Simulation summary

| Crystal | Symmetry | System | Method | Remark | Result |
|---|---|---|---|---|---|
| La4Pd2Zn2BC | I4/mmm | - | HSE | without LO-TO splitting | highest phonon wavenumber at q = 0 (without LO–TO splitting) 788 cm-1 |
| MgTa2C | R3m | - | r²SCAN-L | - | theoretical band gap 0.0 eV |
| GaAl7Sb8 | P3m1 | - | GGA-PBEsol | - | transverse sound velocity vt of the polycrystalline aggregate 2.548 km s⁻¹; Debye temperature from elastic constants 274.7 K |
| AcHgO6I | P312 | +3% biaxial strain in the (0001) plane | AM05 | - | theoretical band gap 1.3 eV |
| Pt3Al | Pm-3m | -2.25% uniaxial strain along [111] | r²SCAN+SOC | - | electronic density of states near the Fermi level (within about 0.2 eV) 0.598 states/eV per atom; mean magnitude of the group velocity on the Fermi surface 3.711 10⁵ m/s; energy relative to the unstrained structure 7.591 meV atom⁻¹; uniaxial stress (tension positive) -7.474 GPa |
| MgCu2SnTe3Se | Cm | - | HSE | - | theoretical minimum direct band gap 0.935 eV |
| ZrNb2Si2C5 | P3m1 | - | r²SCAN | - | a-axis lattice constant 3.289 Å; cell parameter along the c axis 13.93 Å; density 5.003 g/cm3; ⟨dNN⟩ 1.996 Å |
| EuAl2GaSi | I4mm | - | HSE | without LO-TO splitting | highest phonon wavenumber at q = 0 (without LO–TO splitting) 338 cm-1 |